tetragonal (P42/nmc) Hf0.5Zr0.5O2 with V on 12.5% of the cation sites and N on 6.25% of the anion sites, stress-free, one quasi-random Hf14Zr14V4O60N4 cell by r2SCAN+rVV10 (remark: the tetragonal cell is distorted, and is tetragonal only on average) → ECN of V 4.0, average bond distance of V to its bonded neighbors 1.795 Å, ECN of Hf 6.2, average bond distance of Hf to its bonded neighbors 2.117 Å, ECN of Zr 6.4, average bond distance of Zr to its bonded neighbors 2.141 Å